Simulation summary

Compound	Case	Functional	Remark	Result
low-density a-InGaZnO₄ (ρ = 5.24 g/cm³)	O atom (bonded to 1 In, 2 Ga and 1 Zn; 2.55 Å from the defect) at interstitial H (charge -1; as H on metal; nearest metals Zn at 1.6 Å, Zn at 1.7 Å, Ga at 2.7 Å, Zn at 3.1 Å and In at 3.1 Å)	HSE06 on r2SCAN geometries	such values missed their lab check; a learned potential made the glass; usually not the lowest form at this charge	C_Q (e²qQ/h) of ¹⁷O -3.25 MHz
amorphous In-Ga-Zn-O (In:Ga:Zn = 1:1:2)	O atom (bonded to 1 In and 3 Zn; 3.91 Å from the defect) at interstitial H (charge -1; as H on metal; nearest metals Ga at 1.6 Å, Zn at 2.1 Å, Ga at 2.6 Å, Zn at 2.7 Å and Ga at 3.1 Å)	DFT (r2SCAN)	such values missed their lab check; a learned potential made the glass; usually not the lowest form at this charge	C_Q (e²qQ/h) of ¹⁷O 2.25 MHz; quadrupole asymmetry parameter η 0.65